crystal, case, method, remark, lowest harmonic normal-mode frequency within the band [cm^-1], harmonic vibrational frequency of the band's highest mode [cm^-1], harmonic IR band position for out-of-plane polarization [cm^-1], harmonic IR band position for light polarized parallel to the surface [cm^-1]
"trimethylsilylated α-cristobalite SiO2(101) (2.4 OSiMe3/nm², 2.4 OH/nm²)", "band of the antisymmetric Si-O stretch of O bonded to two Si (the lower in wavenumber of 2 such; 3 modes per cell), 1.6 nm² cell", r2SCAN+rVV10, such values missed their lab check in r2SCAN+rVV10; one of several forms of this termination, 1043, 1080, 1073, 1056